Computed values

Calculations on In₂O₃:W (Ia-3, [W] = 9.5×10²⁰ cm⁻³, 3.12% of In sites) (periodic array of neutral dopants, site beside 6 O, at the undoped r2SCAN lattice, site symmetry 2, no spin-orbit coupling) with HSE06 on r²SCAN geometries (remark: not checked against measurements; another form is close in energy, and other methods may prefer it) yield a mean energy of the lowest majority-spin W d level in the conduction band (above the valence band edge) of 2.82 eV, a bottom of the lowest majority-spin W d level in the conduction band (above the valence band edge) of 2.80 eV, a top of the lowest majority-spin W d level in the conduction band (above the valence band edge) of 2.85 eV, an occupation of the lowest conduction-band W d level in the majority spin channel of 100 % and a share on W of the lowest majority-spin W d level in the conduction band of 72 %.
Calculations on an O atom (bonded to 2 In and 1 Ga; 3.77 Å from the defect) at interstitial H (charge +1; as a hydroxyl; nearest metals Zn at 2.4 Å, Zn at 2.4 Å, In at 2.7 Å, In at 2.8 Å and In at 2.8 Å) in a-InGaZnO (In:Ga:Zn = 2:1:3) with HSE06 on r²SCAN geometries (remark: such values missed their lab check; a learned potential made the glass) yield an electric quadrupole coupling constant C_Q of the O-17 nucleus of 5.23 MHz.
With HSE06 on r²SCAN geometries, we obtain for a Ga atom (with a share of the trapped electrons; neighbours O at 1.88, 1.94 and 2.00 Å; nearest metal Zn at 2.42 Å; 4.23 Å from the defect) at interstitial H (charge -1; as a hydroxyl; nearest metals Zn at 2.4 Å, Zn at 2.4 Å, Zn at 2.5 Å, In at 2.8 Å and In at 2.9 Å) in a-InGaZnO (In:Ga:Zn = 3:1:2) (remark: such values missed their lab check; a learned potential made the glass; metals trap two of the electrons, and in HSE06 such forms are almost never as stable as charge +1) a quadrupole interaction constant C_Q of the ⁷¹Ga nucleus of -30.0 MHz and an electric-field-gradient (EFG) asymmetry η of 0.58.
Calculations on a surface Si atom (bonded to 4 N; 3.6 Å below the adsorbate-free surface's top heavy atom) beside intact adsorbed ZrCp(NMe2)3 on a-Si₃N₄ with 4.3 NH₂ sites and 4.3 NH sites per nm² of surface (coverage 0.86 per nm²) with r²SCAN on r²SCAN+rVV10 geometries (remark: one small patch, and a learned potential made the glass; the surface is metastable, as it has a lower form; partly dissociated, with a bond stretched by over 18%; a bond of the surface opens) yield a Bader atomic charge q(Si) in the electronic ground state of 3.06 e and an atoms-in-molecules (AIM) charge on Si with the core vacancy present and its charge counted of 2.98 e.
With r²SCAN+rVV10, we obtain for Ti-alloyed polar Pca2₁ ZrO₂ with Ti on 9.38% of cation sites (stress-free, one quasi-random Zr29Ti3O64 cell, uniform polarization reversal with the polar and spacer layers swapping roles) (remark: the band's highest image may be no saddle; another path to the same state is lower) a VTS per cation of 35.97 Å3 and a calculated VBM–CBM gap (at the transition state) of 3.9 eV.
With r²SCAN on r²SCAN+rVV10 geometries, we obtain for a surface Ni atom (bonded to H, 6 Al and 4 Ni, and to 2 B of the adsorbate; level with the adsorbate-free surface's top heavy atom) beside reacted B2H6 (split into B2H5 (on Al and Ni) and H (on Ni)) on pristine NiAl (110) facet (coverage 1.08 per nm²) (remark: other products may be lower) a Bader atomic charge q(Ni) in the electronic ground state of -1.02 e and an atoms-in-molecules (AIM) charge on Ni with the core vacancy present and its charge counted of -0.39 e.
With LC-ωPBE-D3(BJ)/SMD//B3LYP-D4, we obtain for the aqueous cleavage of the B-N bond of B(OH)2-NHB(NH2)2 (a cluster model of boron nitride) by water (helped by H3PO4) (3 further explicit waters, etchant at 1 mol/L, associative path) (remark: this method missed its lab check) an overall free-energy barrier ΔG‡ (25 °C, largest climb from the reactants or any earlier minimum) of 43.1 kJ mol⁻¹ and a log10 of the per-bond transition state theory rate in s⁻¹ at 25 °C in 1 M etchant of 5.2.
With DFT (PBEsol), we obtain for a single Cu atom adsorbed on the Ti(0001) surface at a biaxial tensile strain of 1.5% a shortest distance to an Ti atom at the most stable adsorption site of 2.52 Å, a height above the topmost atom of the clean surface at the most stable adsorption site of 1.80 Å and a magnitude of the adatom's Hirshfeld magnetic moment (spin only) at the lowest-energy site of 0.02 μB.
Calculations on the reaction Si2H6* → SiH3SiH2* + H* on Si-terminated PtSi(011) (axes b < a < c) with optB88-vdW//rev-vdW-DF2 (remark: not checked against measurements) yield a reaction energy at infinite separation of the adsorbed species of -1.34 eV.
Calculations on the etch step (*O)3SiH + HF(g) + H2O(g) → (*O)3SiF + H2(g) + H2O(g) (HF replacing H, with H2O as the proton's relay) on α-cristobalite SiO2(101) with 4.9 Si-H per nm² (1.63 nm² cell) with HSE06-D3(BJ)//r²SCAN+rVV10 (remark: not checked against measurements) yield a pre-reaction coadsorption energy of the two molecules (negative values indicate binding) of -0.76 eV, an energy of reaction for infinitely separated reactants and products of -1.32 eV, a reaction energy from separated reactants to adsorbed products of -1.57 eV and an energy cost of releasing both volatile products from the surface into the gas phase of 0.25 eV.
Calculations on a Si atom (bonded to 4 O at 1.57 to 1.74 Å; 2.4 Å from the defect's centre; 2.1 Å into the amorphous SiO2 from the interface) at interstitial H (charge +1; 3.0 Å into the amorphous SiO2 from the interface) in a stack of Si(110) with an overlayer of SiO₂ with HSE06 ΔSCF (remark: atoms' shifts narrowly missed their lab check; one small model of the interface; the frozen core made Si's shifts 12% too large in test molecules; includes this model's interface dipole) yield a Si 2p core-level shift relative to the mean binding energy inside defect-free Si of 4.84 eV.
Calculations on Mg-doped tetragonal (P42/nmc) HfO₂ with Mg on 3.12% of cation sites and compensating vacancies on 1.56% of O sites (clamped to the polar phase's (111) plane at -2% biaxial strain, in its own lowest orientation, one quasi-random Hf31MgO63 cell) with HSE06 on r²SCAN+rVV10 geometries (remark: not checked against measurements; the tetragonal cell is distorted, and is tetragonal only on average) yield a calculated VBM–CBM gap (counting any defect levels) of 6.0 eV.
With PBE0-D3(BJ)/SMD//B3LYP-D4, we obtain for the wet-etch step in which aqueous F⁻ breaks the Si-N bond of the SiCN cluster model Si(CH₃)(OH)₂-NHSiH₃ (3 further explicit waters, etchant at 1 mol/L, associative path) (remark: this method missed its lab check; the change with temperature is unreliable; ωB97M-V's Si-N barriers are far below those from measured etch rates) a log10 of the per-bond transition state theory rate in s⁻¹ at 80 °C in 1 M etchant of -0.1.
Calculations on the gas-phase dissociative ionization e⁻ + OsMe3 → OsMe2⁺ + CH3 + 2 e⁻ with CCSD(T)//ωB97X-D3(BJ) (remark: not checked against measurements) yield a thermodynamic energy threshold E_thr at 0 K of 10.11 eV.
With B2GP-PLYP-D3(BJ)//ωB97X-D3(BJ), we obtain for the gas-phase dissociative electron attachment e⁻ + HfH(vinyl)3 → Hf(vinyl)3⁻ + H (remark: not checked against measurements) a thermodynamic energy threshold E_thr at 0 K of 2.88 eV.
With ωB97M-V//r²SCAN+rVV10, we obtain for the ligand transfer F* + HCl → Cl* + HF, which hands Cl to a top Hf atom (originally bonded to 5 F and 3 O) on F-terminated m-HfO₂(-111) (18.3 F nm⁻²) (1.31 nm² cell) (remark: r2SCAN+rVV10 missed its lab check on barriers; a higher saddle may lie on the way; no saddle was found; the ligand ends on another atom; the starting site has a lower form; the surface is metastable, as it has a lower form) an overall activation energy with desorption included, taken as the largest climb from any state to a later one of 0.77 eV.
With r2SCAN meta-GGA, we obtain for an O atom (bonded to 1 In and 3 Zn; 3.83 Å from the defect) at interstitial H (charge -1; as a hydroxyl; nearest metals Zn at 2.4 Å, Zn at 2.4 Å, Zn at 2.5 Å, In at 2.7 Å and In at 3.0 Å) in a-InZnO (In:Zn = 1:1) (remark: such values missed their lab check; a learned potential made the glass; it may ionize in a larger cell; metals trap two of the electrons, and in HSE06 such forms are almost never as stable as charge +1) an electric quadrupole coupling constant C_Q of the O-17 nucleus of -2.19 MHz and an electric-field-gradient (EFG) asymmetry η of 0.88.
Calculations on C-substituted GaAs (F-43m, As-site dopant fraction 6.25%, dopant concentration 1.4×10²¹ cm⁻³) (periodic array of neutral dopants, at the undoped r2SCAN lattice, no spin-orbit coupling) with TASK on r²SCAN geometries (remark: not checked against measurements) yield a free-hole density normalized to the dopant density (p/N_dop) of 1.
Calculations on the reaction In* + 3 HCl(g) + 2 NMe3(g) → In vacancy holding 3 H + InCl3(NMe3)2(g) at a top In atom (originally bonded to 5 O) on adsorbate-free In₂O₃(111) (bixbyite) (1.78 nm² cell) with r²SCAN+rVV10 (remark: not checked against measurements) yield an overall reaction energy, normalised to the number of atoms removed of -4.05 eV.
With LAK on r²SCAN geometries, we obtain for an O atom (bonded to 1 Ga and 2 Zn at 1.84 to 2.00 Å) in low-density a-InGaZnO₄ model with ρ = 4.75 g·cm⁻³ (defect-free, quenched sample 1) (remark: such values missed their lab check; a learned potential made the glass) an electric quadrupole coupling constant C_Q of the O-17 nucleus of 4.95 MHz.
Calculations on the germanium–krypton neutral-atom pair in isolation (lowest electronic state found, the interaction energy over the bare nuclei's repulsion) with scalar-relativistic r²SCAN (remark: not checked against measurements) yield a screening function Φ(R = 0.6 Å) of 0.0380, a screening function Φ(R = 0.7 Å) of 0.0247, a screening function Φ(R = 0.8 Å) of 0.0165, a screening function Φ(R = 0.9 Å) of 0.0115, a screening function Φ(R = 1 Å) of 0.00834 and a screening function Φ(R = 1.1 Å) of 0.00613.
With PBEsol on r²SCAN geometries, we obtain for the recoil ejection of SiF3 from the surface of initially clean Si(100)-p(2×2) (asymmetric dimers) with 13.5 F/nm² added (kick along the outward normal to the group SiF3 as a whole, which has 1 Si-Si bond to the surface and whose Si lies 1.24 Å below the highest atom, 1.18 nm² cell at 0 K) (remark: the same calculation in r2SCAN missed its lab check on differences between elements' cohesive energies) an energy to remove a neutral SiF₃ fragment to infinity without any relaxation of 3.03 eV.
With LAK + Landauer transport, we obtain for the C11b WSi2(110) / 4 atomic planes of rock-salt TiN(001) / C11b WSi2(110) junction (listed from the bottom up, matched at 6:12:6 surface cells, strained by up to 2.3%, each crystal's close-packed rows turned from the last one's by 3° then 3°) (remark: the same calculation in r2SCAN missed its lab check on sharp joins of pure metals; an idealized interface; sensitive to the cell, as the crystal has few channels) a RA product of 9.96 fΩ m², a ⟨R⟩, average electron reflection probability of 56.1 % and a Landauer–Büttiker conductance per unit area of 0.05629 ×10¹⁵ S/m².
Calculations on Ge-alloyed polar Pca2₁ ZrO₂ with Ge on 6.25% of cation sites (clamped to the polar phase's (001) plane at +2% biaxial strain, in its own lowest orientation, one quasi-random Zr30Ge2O64 cell) with HSE06 on r²SCAN+rVV10 geometries (remark: not checked against measurements) yield a calculated VBM–CBM gap (counting any defect levels) of 5.5 eV.
With r²SCAN+rVV10, we obtain for the reaction O-H* + MoO2Cl2 → O-MoO2Cl* + HCl at a full inhibitor layer of butylamine (bound by BuNH2 + OH* → C4H10N* + H2O; 3.6 per nm²) on non-crystalline Al₂O₃ with 7.2 surface OH groups per square nanometer (1.11 nm² cell) (remark: an unconfirmed saddle; one patch of a glass that a learned potential made; the slab has a lower form) an atoms-in-molecules (AIM) charge of the reacting O atom at the transition state of -1.33 e, an atoms-in-molecules (AIM) charge of the reacting H atom at the transition state of 0.54 e, an atoms-in-molecules (AIM) charge of the reacting Mo atom at the transition state of 2.55 e and an atoms-in-molecules (AIM) charge of the reacting Cl atom at the transition state of -0.63 e.
Calculations on the reaction H2* + O* → OH* + H* on Si-terminated hexagonal MoSi2(10-11) with harmonic transition-state theory on rev-vdW-DF2 (remark: this method missed its lab check on barriers) yield a base-10 logarithm of the per-site forward rate constant in s⁻¹ at 200 °C and unit coverages of 1.8, a base-10 logarithm of the per-site forward rate constant in s⁻¹ at 300 °C and unit coverages of 3.1, a base-10 logarithm of the per-site forward rate constant in s⁻¹ at 400 °C and unit coverages of 4.0 and a log10 of the reverse rate constant in s⁻¹ at 300 °C, per site at unit coverages of 2.8.
Calculations on tricarbonyl(1,3-cyclohexadiene)ruthenium adsorbed on bare Ru(0001) (coverage 0.99 per nm², reacted: split into RuC8H8O2 (on Ru) and CO (on Ru), 1 Ru-C bond opened) with r²SCAN+rVV10 (remark: this method missed its lab check; other products may be lower) yield an E_ads for reactive adsorption from the gas phase (negative if exothermic) of -4.82 eV.
Calculations on SrTiO₃ in Pm-3m (cubic perovskite structure, in tension along [111], other stresses relaxed) with r2SCAN meta-GGA (remark: in r2SCAN the structure is unstable, or nearly so, even before it's strained; run without spin, though a magnetic state lies lower at the highest stress) yield a lateral strain ε_lat parallel to [1-10] at 15% axial extension of -2.8 %, a lateral strain ε_lat parallel to [1-10] at 17.5% axial extension of -3.2 %, a lateral strain ε_lat parallel to [1-10] at 20% axial extension of -3.5 %, a lateral strain ε_lat parallel to [1-10] at 22.5% axial extension of -3.8 %, a lateral strain ε_lat parallel to [1-10] at 25% axial extension of -4.0 % and a lateral strain ε_lat parallel to [1-10] at 27.5% axial extension of -4.2 %.
With PBEsol ΔSCF on HSE06 geometries, we obtain for an In atom (bonded to 5 O at 2.04 to 2.19 Å; 3.1 Å from the defect's centre; 3.4 Å into the amorphous InGa3Zn2O8 from the interface) at C on O's site with added H (charge +4; spin moment 1 μB; 1.0 Å into the amorphous InGa3Zn2O8 from the interface) in a stack of bilayer of a-HfO₂ on top of a-InGa₃Zn₂O₈ (remark: atoms' shifts narrowly missed their lab check; one small model of the interface; includes a wider rearrangement of the stack; atoms move off their sites; a lower structure may be missing) an indium 3d chemical shift excluding final-state screening, referred to the average photoemission line inside the amorphous InGa₃Zn₂O₈ film without the defect of 0.54 eV and a final-state term in ΔEB(In 3d), taking the interior mean of the defect-free amorphous InGa₃Zn₂O₈ as zero of -0.11 eV.
With vdW-DF2, we obtain for CF₄ on the 0.5 ML threefold-O (2×1) precovered W(110) surface (coverage 0.88 per nm², intact) (remark: not checked against measurements) an E_ads (negative for stable adsorption) of -0.20 eV.
With RPBE + transition-state theory with r²SCAN vibrations, we obtain for Al₃Ta in I4/mmm (0.2 at.% excess Al, D022 structure) (remark: the same calculation in r2SCAN missed its lab check on diffusion in compounds; a lower path may exist) an Ea(Ta, ⊥ c, 300 °C) for net transport, non-tracer of 3.93 eV, a log10 of the mass-transport (not tracer) diffusion coefficient of Ta in cm²/s at 100 °C in the basal plane of -54.2, a log10 of the mass-transport (not tracer) diffusion coefficient of Ta in cm²/s at 300 °C in the basal plane of -35.7 and a log10 of the mass-transport (not tracer) diffusion coefficient of Ta in cm²/s at 400 °C in the basal plane of -30.6.
With r²SCAN on r²SCAN+rVV10 geometries, we obtain for the reaction Si-O + H2 → Si-H + H-O of one molecule with one Si-O bond in H-containing amorphous SiOCN (11 at.% H, simulated as Si₄₀O₄₀N₁₈C₁₀H₁₄) (at one 1.67 Å bond picked for a low transition state, with the attacked Si bonded to 3 O and 1 C, and the leaving O to 2 Si at an angle of 158° to the bond) (remark: the same calculation in r2SCAN+rVV10 missed its lab check on reaction energies; the glass is a bond-switching model) a ΔEr with respect to the isolated gas molecule and the empty glass host (exothermic if < 0) of 1.02 eV.